{"compound": "monoclinic NbTa7N6", "space_group": "C2/m", "method": "vdW-DF-cx", "remark": "doubtful: it includes the strain energy of another functional's geometry", "alloy formation enthalpy from the I4/mmm parent compounds Nb4N3 and Ta4N3 [meV atom⁻¹]": 1.713}